crystal	case	functional	remark	highest occupied level of the slab's upper half (relative to vacuum) [eV]	lowest unoccupied level of the slab's upper half (relative to vacuum) [eV]
HF-treated amorphous HfO<sub>2</sub> (bare before treatment, 2.5 HF/nm² adsorbed)	in-plane supercell area: 1.20 nm2	HSE06//r2SCAN+rVV10	a rebuilt layer, which a real surface needn't reach; one patch of a glass that a learned potential made	-7.05	-1.65
a rearranged form of α-cristobalite SiO2(101) with NH2, after replacing 2.5 NH2 per nm² by Cl	1.63 nm² cell	HSE06//r2SCAN+rVV10	the surface is metastable, as it has a lower form	-7.34	-1.02
(10-10) face of beta-Si<sub>3</sub>N<sub>4</sub>, initially unpassivated, after 6.0 N per square nanometer are each substituted with 3 F	in-plane supercell area: 1.32 nm2	HSE06//r2SCAN+rVV10	a rebuilt layer, which a real surface needn't reach	-8.75	-2.77
reconstructed, initially bare β-Ga<sub>2</sub>O<sub>3</sub>(010) surface with 15.3 HCl/nm² adsorbed	in-plane supercell area: 1.37 nm2	HSE06//r2SCAN+rVV10	a rebuilt layer, which a real surface needn't reach	-8.47	-3.48